Computed values

rev-vdW-DF2 run on Si(001)-(2×1) slab with the remaining surface sites passivated by hydrogen, band of the antisymmetric As-H stretch of AsH2 bonded to Ge (one mode per cell) at the reacting site after the step AsH3(g) → AsH2* + H* (at the two atoms of one dimer (bare Ge and bare Ge)), 2.4 nm² cell (remark: the product may have lower forms) finished: harmonic wavenumber = 2081 cm-1